Relaxed structures from a DFT study of CHCHCCHCC adsorbed on Ir(100)

They can include metastable forms and reference structures, such as a clean host or a free molecule. Learned potentials proposed many of the starting structures, and made any amorphous part.

A slab (C6H3Ir80), relaxed in rev-vdW-DF2 with the first 48 atoms held:
89
Lattice="10.9144 0 0 0 10.9144 0 0 0 25" pbc="T T F"
Ir 0 0 6
Ir 2.729 0 6
Ir 5.457 0 6
Ir 8.186 0 6
Ir 0 2.729 6
Ir 2.729 2.729 6
Ir 5.457 2.729 6
Ir 8.186 2.729 6
Ir 0 5.457 6
Ir 2.729 5.457 6
Ir 5.457 5.457 6
Ir 8.186 5.457 6
Ir 0 8.186 6
Ir 2.729 8.186 6
Ir 5.457 8.186 6
Ir 8.186 8.186 6
Ir 1.364 1.364 7.929
Ir 4.093 1.364 7.929
Ir 6.822 1.364 7.929
Ir 9.55 1.364 7.929
Ir 1.364 4.093 7.929
Ir 4.093 4.093 7.929
Ir 6.822 4.093 7.929
Ir 9.55 4.093 7.929
Ir 1.364 6.822 7.929
Ir 4.093 6.822 7.929
Ir 6.822 6.822 7.929
Ir 9.55 6.822 7.929
Ir 1.364 9.55 7.929
Ir 4.093 9.55 7.929
Ir 6.822 9.55 7.929
Ir 9.55 9.55 7.929
Ir 0 0 9.859
Ir 2.729 0 9.859
Ir 5.457 0 9.859
Ir 8.186 0 9.859
Ir 0 2.729 9.859
Ir 2.729 2.729 9.859
Ir 5.457 2.729 9.859
Ir 8.186 2.729 9.859
Ir 0 5.457 9.859
Ir 2.729 5.457 9.859
Ir 5.457 5.457 9.859
Ir 8.186 5.457 9.859
Ir 0 8.186 9.859
Ir 2.729 8.186 9.859
Ir 5.457 8.186 9.859
Ir 8.186 8.186 9.859
Ir 1.38 1.358 11.836
Ir 4.093 1.373 11.824
Ir 6.832 1.351 11.813
Ir 9.566 1.355 11.812
Ir 1.352 4.089 11.791
Ir 4.09 4.089 11.804
Ir 6.822 4.074 11.817
Ir 9.55 4.087 11.803
Ir 4.088 6.819 11.786
Ir 6.819 6.812 11.828
Ir 9.543 6.83 11.813
Ir 1.346 6.858 11.794
Ir 6.818 9.534 11.831
Ir 9.556 9.549 11.821
Ir 1.38 9.561 11.836
Ir 4.091 9.558 11.84
Ir -0.001 2.73 13.633
Ir 8.225 2.715 13.635
Ir 8.213 5.446 13.63
Ir 2.589 5.463 13.644
Ir 10.892 5.462 13.617
Ir 0 8.193 13.644
Ir 8.191 8.185 13.647
Ir 0.015 10.912 13.649
Ir 8.201 10.906 13.64
Ir 5.565 2.71 13.71
Ir 2.667 2.804 13.693
Ir 5.56 5.423 13.72
Ir 5.449 8.139 13.75
Ir 2.74 8.162 13.742
Ir 5.471 10.907 13.691
Ir 2.77 0.072 13.761
C 4.104 7.02 14.825
C 3.937 5.638 15.13
C 4.06 3.112 15.175
C 4.152 0.537 15.268
C 4.58 4.446 15.609
C 4.629 1.876 15.653
H 4.188 10.709 16.079
H 5.332 1.907 16.499
H 5.271 4.483 16.461

A slab (C6H3Ir80), relaxed in rev-vdW-DF2 with the first 48 atoms held:
89
Lattice="10.9144 0 0 0 10.9144 0 0 0 25" pbc="T T F"
Ir 0 0 6
Ir 2.729 0 6
Ir 5.457 0 6
Ir 8.186 0 6
Ir 0 2.729 6
Ir 2.729 2.729 6
Ir 5.457 2.729 6
Ir 8.186 2.729 6
Ir 0 5.457 6
Ir 2.729 5.457 6
Ir 5.457 5.457 6
Ir 8.186 5.457 6
Ir 0 8.186 6
Ir 2.729 8.186 6
Ir 5.457 8.186 6
Ir 8.186 8.186 6
Ir 1.364 1.364 7.929
Ir 4.093 1.364 7.929
Ir 6.822 1.364 7.929
Ir 9.55 1.364 7.929
Ir 1.364 4.093 7.929
Ir 4.093 4.093 7.929
Ir 6.822 4.093 7.929
Ir 9.55 4.093 7.929
Ir 1.364 6.822 7.929
Ir 4.093 6.822 7.929
Ir 6.822 6.822 7.929
Ir 9.55 6.822 7.929
Ir 1.364 9.55 7.929
Ir 4.093 9.55 7.929
Ir 6.822 9.55 7.929
Ir 9.55 9.55 7.929
Ir 0 0 9.859
Ir 2.729 0 9.859
Ir 5.457 0 9.859
Ir 8.186 0 9.859
Ir 0 2.729 9.859
Ir 2.729 2.729 9.859
Ir 5.457 2.729 9.859
Ir 8.186 2.729 9.859
Ir 0 5.457 9.859
Ir 2.729 5.457 9.859
Ir 5.457 5.457 9.859
Ir 8.186 5.457 9.859
Ir 0 8.186 9.859
Ir 2.729 8.186 9.859
Ir 5.457 8.186 9.859
Ir 8.186 8.186 9.859
Ir 1.369 1.371 11.802
Ir 4.084 1.368 11.797
Ir 6.817 1.361 11.802
Ir 9.566 1.356 11.804
Ir 1.364 4.099 11.819
Ir 4.109 4.117 11.829
Ir 6.827 4.082 11.823
Ir 9.559 4.084 11.816
Ir 1.363 6.818 11.81
Ir 4.097 6.833 11.825
Ir 6.816 6.81 11.82
Ir 9.553 6.812 11.82
Ir 4.087 9.548 11.817
Ir 9.541 9.543 11.799
Ir 1.366 9.551 11.814
Ir 6.807 9.555 11.815
Ir 2.727 0.017 13.632
Ir 5.441 0.028 13.624
Ir 0.009 2.724 13.636
Ir 2.731 2.732 13.634
Ir 5.447 2.704 13.628
Ir 8.191 2.691 13.62
Ir 0.003 5.453 13.646
Ir 2.715 5.462 13.639
Ir 2.721 8.189 13.637
Ir 0.013 0.033 13.748
Ir 8.134 0.057 13.719
Ir 8.211 5.388 13.705
Ir 8.246 8.025 13.735
Ir 0.005 8.206 13.75
Ir 5.399 8.243 13.726
Ir 5.396 5.422 13.76
C 9.98 9.631 14.857
C 8.571 9.606 15.157
C 6.9 5.421 15.278
C 6.667 7.949 15.255
C 6.197 6.61 15.657
C 7.855 8.529 15.814
H 6.847 4.565 15.96
H 5.483 6.569 16.488
H 8.374 7.972 16.605

A slab (C6H3Ir80), relaxed in rev-vdW-DF2 with the first 48 atoms held:
89
Lattice="10.9144 0 0 0 10.9144 0 0 0 25" pbc="T T F"
Ir 0 0 6
Ir 2.729 0 6
Ir 5.457 0 6
Ir 8.186 0 6
Ir 0 2.729 6
Ir 2.729 2.729 6
Ir 5.457 2.729 6
Ir 8.186 2.729 6
Ir 0 5.457 6
Ir 2.729 5.457 6
Ir 5.457 5.457 6
Ir 8.186 5.457 6
Ir 0 8.186 6
Ir 2.729 8.186 6
Ir 5.457 8.186 6
Ir 8.186 8.186 6
Ir 1.364 1.364 7.929
Ir 4.093 1.364 7.929
Ir 6.822 1.364 7.929
Ir 9.55 1.364 7.929
Ir 1.364 4.093 7.929
Ir 4.093 4.093 7.929
Ir 6.822 4.093 7.929
Ir 9.55 4.093 7.929
Ir 1.364 6.822 7.929
Ir 4.093 6.822 7.929
Ir 6.822 6.822 7.929
Ir 9.55 6.822 7.929
Ir 1.364 9.55 7.929
Ir 4.093 9.55 7.929
Ir 6.822 9.55 7.929
Ir 9.55 9.55 7.929
Ir 0 0 9.859
Ir 2.729 0 9.859
Ir 5.457 0 9.859
Ir 8.186 0 9.859
Ir 0 2.729 9.859
Ir 2.729 2.729 9.859
Ir 5.457 2.729 9.859
Ir 8.186 2.729 9.859
Ir 0 5.457 9.859
Ir 2.729 5.457 9.859
Ir 5.457 5.457 9.859
Ir 8.186 5.457 9.859
Ir 0 8.186 9.859
Ir 2.729 8.186 9.859
Ir 5.457 8.186 9.859
Ir 8.186 8.186 9.859
Ir 6.815 1.348 11.84
Ir 1.377 1.384 11.789
Ir 4.097 1.36 11.829
Ir 9.527 1.368 11.817
Ir 1.357 4.104 11.805
Ir 4.1 4.087 11.814
Ir 6.82 4.084 11.821
Ir 9.541 4.095 11.814
Ir 1.336 6.824 11.813
Ir 4.117 6.805 11.795
Ir 6.819 6.825 11.826
Ir 9.541 6.824 11.82
Ir 1.363 9.547 11.802
Ir 4.09 9.545 11.788
Ir 6.832 9.551 11.844
Ir 9.559 9.552 11.821
Ir 0.027 0.096 13.626
Ir 5.46 2.729 13.649
Ir 8.182 2.721 13.647
Ir 10.91 2.75 13.625
Ir 2.722 2.761 13.629
Ir 2.728 5.441 13.619
Ir 5.46 5.453 13.643
Ir 8.179 5.453 13.641
Ir 10.905 5.452 13.64
Ir 2.704 0.114 13.73
Ir 2.72 8.054 13.653
Ir 5.413 8.197 13.739
Ir 8.204 8.178 13.702
Ir 0.039 8.146 13.77
Ir 5.432 10.908 13.755
Ir 8.244 10.873 13.753
C 4.299 9.568 14.825
C 2.913 9.404 15.135
C 0.391 9.732 15.154
C 8.749 9.493 15.267
C 1.758 10.098 15.632
C 10.122 9.129 15.692
H 8.009 9.431 16.079
H 1.834 10.776 16.49
H 10.2 8.505 16.594

A slab (C6H3Ir80), relaxed in rev-vdW-DF2 with the first 48 atoms held:
89
Lattice="10.9144 0 0 0 10.9144 0 0 0 25" pbc="T T F"
Ir 0 0 6
Ir 2.729 0 6
Ir 5.457 0 6
Ir 8.186 0 6
Ir 0 2.729 6
Ir 2.729 2.729 6
Ir 5.457 2.729 6
Ir 8.186 2.729 6
Ir 0 5.457 6
Ir 2.729 5.457 6
Ir 5.457 5.457 6
Ir 8.186 5.457 6
Ir 0 8.186 6
Ir 2.729 8.186 6
Ir 5.457 8.186 6
Ir 8.186 8.186 6
Ir 1.364 1.364 7.929
Ir 4.093 1.364 7.929
Ir 6.822 1.364 7.929
Ir 9.55 1.364 7.929
Ir 1.364 4.093 7.929
Ir 4.093 4.093 7.929
Ir 6.822 4.093 7.929
Ir 9.55 4.093 7.929
Ir 1.364 6.822 7.929
Ir 4.093 6.822 7.929
Ir 6.822 6.822 7.929
Ir 9.55 6.822 7.929
Ir 1.364 9.55 7.929
Ir 4.093 9.55 7.929
Ir 6.822 9.55 7.929
Ir 9.55 9.55 7.929
Ir 0 0 9.859
Ir 2.729 0 9.859
Ir 5.457 0 9.859
Ir 8.186 0 9.859
Ir 0 2.729 9.859
Ir 2.729 2.729 9.859
Ir 5.457 2.729 9.859
Ir 8.186 2.729 9.859
Ir 0 5.457 9.859
Ir 2.729 5.457 9.859
Ir 5.457 5.457 9.859
Ir 8.186 5.457 9.859
Ir 0 8.186 9.859
Ir 2.729 8.186 9.859
Ir 5.457 8.186 9.859
Ir 8.186 8.186 9.859
Ir 1.379 1.36 11.831
Ir 4.101 1.361 11.828
Ir 6.84 1.364 11.817
Ir 9.563 1.374 11.813
Ir 1.365 4.099 11.821
Ir 4.085 4.085 11.813
Ir 6.827 4.092 11.802
Ir 9.559 4.109 11.812
Ir 1.353 6.837 11.837
Ir 4.056 6.803 11.794
Ir 6.825 6.809 11.791
Ir 9.556 6.837 11.836
Ir 1.355 9.548 11.839
Ir 4.095 9.544 11.786
Ir 6.825 9.548 11.804
Ir 9.541 9.55 11.824
Ir 0.008 2.744 13.64
Ir 2.729 2.734 13.647
Ir 5.468 2.755 13.63
Ir 8.199 2.767 13.635
Ir 5.452 5.435 13.617
Ir 0.002 5.472 13.649
Ir 2.721 5.457 13.644
Ir 8.184 5.456 13.632
Ir 5.452 8.046 13.643
Ir 0.007 0.014 13.691
Ir 5.491 0.103 13.721
Ir 8.204 0.108 13.711
Ir 8.11 8.124 13.693
Ir 2.752 8.196 13.743
Ir 2.775 10.906 13.749
Ir 10.841 8.227 13.761
C 3.89 9.562 14.825
C 5.272 9.394 15.129
C 7.799 9.517 15.174
C 10.374 9.608 15.268
C 6.465 10.037 15.608
C 9.035 10.086 15.653
H 0.201 9.645 16.08
H 6.424 10.728 16.46
H 9.002 10.788 16.5
